Calculated properties

ferroelectric orthorhombic HfO2, C–Ti defect pair (C_O–Ti_Hf), charge +1, spin 1/2, on the O site with 3 Hf at a mean 2.10 Å, about C1 symmetry, nucleus: Ti with 6 O at 1.92 to 2.20 Å and 1 C at 1.94 Å, part of the defect, 1.94 Å from the atom with the most spin by HSE06 (remark: this charge is never the stable one; the electron may be partly the host's own) → local spin population from Voronoi analysis 0.116 electrons, Ns↑ − Ns↓ in the atom's PAW sphere 0.001 electrons, PAW-sphere p spin population of the atom 0.006 electrons, integrated d spin density inside the atomic PAW sphere 0.105 electrons
3C-SiC (F-43m, cubic), B–B defect pair (B_C–B_C), 3C polytype, charge -1, spin 1/2, about C2v symmetry, nucleus: C with 4 Si at 1.88 to 1.89 Å, 6.19 Å from the atom with the most spin, mean of 2 alike by r2SCAN on HSE06 geometries → local spin population from Voronoi analysis 0.012 electrons